1. CoNiSi₄ [#123], neutral cobalt on the nickel site, 24-atom supercell, elemental reference states: LDA (remark: doubtful: it includes the strain energy of another functional's geometry) formation energy -0.3 eV
2. Fe2AlB2 [Cmmm], (100) surface, 5.8 Å film: GGA-PBEsol density of states within about 0.2 eV of the Fermi energy 0.812 states/eV per atom, near-E_F spin polarization -22.57 %, largest local spin magnetic moment μ_spin 1.244 μB
3. BaAgNiP₂ [#119], (1 0 0) facet, thickness t = 4.1 Å: LDA work function φ 4.6 eV
4. orthorhombic strontium zirconium trioxide [#62]: GGA-PBEsol heat of formation -3.4 eV/atom [measured: formation enthalpy -1767.3 kJ/mol (298 K)]